Calculated properties

Formula, Symmetry, System, Functional, Remark, Result
rutile tin dioxide, "P42/mnm, no. 136", "Co incorporated on the Sn sublattice, charge state q = 0, spin S = 1/2", HSE06, -, on-site force constant of Co (softest direction) 20.2 eV/Å²; on-site force constant of Co (intermediate direction) 24.2 eV/Å²; on-site force constant of Co (stiffest direction) 32.3 eV/Å²
LiF(100), -, "ligand transfer F* + BCl3 → Cl* + BFCl2, which hands Cl to a top Li atom (originally bonded to 5 F), 1.18 nm² cell", ωB97M-V//r²SCAN+rVV10, r2SCAN+rVV10 missed its lab check on barriers; a lower path may exist; the saddle may be that of another motion, activation barrier (from the adsorbed state) 0.54 eV; transition-state energy (relative to the separated reactants) -0.28 eV; reverse barrier (from the adsorbed state) 0.45 eV
β-gallium(III) oxide, -, "C–Li complex (C_O–Li_i), charge 0, spin 1/2, on the O site with 4 Ga at a mean 2.01 Å, about C1 symmetry, nucleus: Ga with 3 O at 1.82 to 1.94 Å, 1 C at 1.92 Å and 1 Li at 2.33 Å, 1.92 Å from the atom with the most spin", r²SCAN on HSE06 geometries, "this charge is never the stable one; the sign means little, as η is near 1", quadrupole coupling eQVzz/h of ⁶⁹Ga 37.5 MHz
polar orthorhombic (Pca21) HfO2 with Y on 12.5% of the cation sites and W on 6.25% of the cation sites, -, "stress-free, one quasi-random Hf26Y4W2O64 cell, uniform polarization reversal through the tetragonal structure", r²SCAN+rVV10, -, volume per cation site (at the transition state) 34.18 Å³; calculated band gap (at the transition state) 2.91 eV